Cd$_{\mathrm{V}}$ in TiAl3-type VPt$_3$ (1-in-8 replacement) was studied in PBEsol+DMFT, where its largest lasting moment of a d shell in the paramagnet equals 0.654 μB and its largest instantaneous moment of a d shell equals 1.988 μB.